We ran PBEsol on monoclinic Hg2Ag2Pd3 in C2/c (remark: doubtful: the cell and its end members may not have kept one structure) and found that its energy relative to the composition-weighted average of Pd3Ag4 and Pd3Hg4 in their Immm forms is -38.22 meV per atom.